Be₂GeSiP₄ (space group I-4, #82), element: Be, site: Be2 by BSE on r2SCAN → BSE core-exciton binding energy of the first Be K-edge peak -2.4 eV, beryllium K-edge XANES linear dichroic signal 1.50 Mb